Computed values

- gaseous CH2Cl, name: chloromethyl radical: ωB97M-V//ωB97X-D3(BJ) IP_ad 8.67 eV, adiabatic electron affinity (EA_a) 0.66 eV
- Ru(CO)3_ads on ruthenium (10-15): optB88-vdW//rev-vdW-DF2 (remark: the same calculation in rev-vdW-DF2 missed its lab check) formation energy relative to Ru(s), CH4(g), H2O(g) and H2(g) 2.56 eV
- Be + Ni system (two neutral atoms in free space), state: lowest found, energy reference: free atoms: scalar-relativistic r²SCAN (remark: not checked against measurements) interaction potential at an internuclear distance of 1.4 Å 0.215 eV, interaction potential at an internuclear distance of 1.5 Å -0.698 eV, interaction potential at an internuclear distance of 1.6 Å -1.206 eV
- gaseous Te(OH)(OMe), name: hydroxo(methoxo)tellurium: ωB97M-V without VV10//ωB97X-D3(BJ) dipole moment μ 0.39 D
- amorphous-phase InGaZnO4, O atom (neighbours Ga at 1.83 Å (which has 4 O), Ga at 1.90 Å (3 O), Zn at 1.93 Å (4 O); 3.5 Å from the defect) at an O vacancy holding one H (charge -1; as H on metal; the missing O was bonded to 2 Ga and 1 Zn; nearest metals Zn at 1.6 Å, Ga at 1.8 Å, Ga at 1.9 Å, Zn at 3.2 Å and In at 3.3 Å): HSE06 on r²SCAN geometries (remark: such values missed their lab check; a learned potential made the glass; it may ionize in a larger cell; metals trap two of the electrons, and in HSE06 such forms are almost never as stable as charge +1) NQCC C_Q for ¹⁷O 4.27 MHz, electric-field-gradient (EFG) asymmetry η 0.25
- product complex of the gas-phase protolysis Pt(MeCp)(CH3)3 + N2H4 → Pt(NH2NH)(CH3)3 + MeCpH, singlet; MeCpH: 1-methylcyclopentadiene: ωB97X-D3(BJ) S − S(separated reactants) at 298 K and 1 bar -194.9 J/(mol K), C–N bond length (additional bond between the reactants) 4.12 Å, C-N Mayer bond order (extra bond between the reactants) 0.13, Hirshfeld partial charge summed over the first reactant's atoms 0.07 e
- Si(100)-(2×1):H with one H bonded to each Si of every dimer, band of the bend of CH bonded to two C and Hf (mixed with the C-C stretch of CH bonded to two C and Hf; the 4th highest in wavenumber of 6 such; 2 modes per cell) at the reacting site after the step Si-H* + HfCp(NMe2)3 → Si-Hf(C5H5)(NMe2)2* + HNMe2, lateral cell size 1.2 nm²: r²SCAN+rVV10 (remark: not checked against measurements; this method's intensities are noisy on Si and Ge, and weak ones by twofold or more; the product may have lower forms) IR intensity per cell with the field normal to the surface 8.1 km/mol
- Nb(CH3)3Cl2 adsorbed on Si-terminated NbSi2(10-12): RPBE//rev-vdW-DF2 (remark: the same calculation in rev-vdW-DF2 missed its lab check) E_ads (negative if bound) 0.41 eV, formation energy relative to Nb(s), CH4(g), HCl(g) and H2(g) 1.87 eV
- (001) face of bare monoclinic WO3, ordered monolayer of the alcohol C10H5F17O (R-OH → RO* + H*, R = 1H,1H,2H,2H-perfluorodecyl, H* on a surface anion): BEEF-vdW on rev-vdW-DF2 geometries (remark: not checked against measurements; a small difference, which magnifies errors; at one density or more, protons moved, so the layer isn't quite the equation's product) ΔE per added molecule (1.84 → 3.69 molecules/nm², ΔE < 0 favorable) -1.9 eV
- fluorosilicate glass (SiOF) with 7% F (modelled as Si36F8O68), one Xe atom, at one cell's lowest site, centred 3.17 Å from the nearest atom of the undisturbed glass, closest contact Xe to O 3.35 Å: r²SCAN+rVV10 (remark: not checked against measurements; the glass is a bond-switching model) incorporation energy relative to the isolated gas species (negative if bound) -0.28 eV, zero-point correction to the dissolution energy 0.01 eV
- bare TiSi2 (C54) (001), reaction Hf(NMe2)4 → C8H23HfN4* + H* (by C-H scission; Hf(NMe2)4 = tetrakis(dimethylamido)hafnium) at a full inhibitor layer of butanal (bound by butanal → C4H7O* + H*; 3.8 per nm²), lateral cell area: 1.57 nm²: optB88-vdW//r²SCAN+rVV10 (remark: not checked against measurements; an unconfirmed saddle; the inhibitors move aside, over an unknown barrier; the slab has a lower form) ETS relative to the separated reactants -0.25 eV, ΔE‡ (from the adsorbed state) 1.05 eV, increase in TS energy caused by the inhibitor, relative to the uninhibited surface, each at its best site 2.06 eV
- monoclinic HfO2, Br-for-O substitution (Br_O), 3-fold Hf-coordinated O site, mean distance 2.08 Å, total magnetic moment 0 μB for q = +3 and 1 μB for q = +2: r²SCAN (remark: it has rearranged away from the named sites; one charge is never the lowest (negative U); the host also self-traps holes; from an extrapolated curve; such barriers missed their lab check, and real ones can be far lower) Marcus activation energy for hole capture by the defect in charge state +2 0.35 eV